DFT results

## AlBN2 in P3m1, applied [11-20]–[1-100] shear of +4.5%
HSE06 results
calculated band gap: 5.36 eV

## gamma-GaSe in R3m, -0.8% uniaxial strain along [11-20]
rVV10 results
lowest optical phonon at the zone centre (negative if imaginary): 54.58 cm⁻¹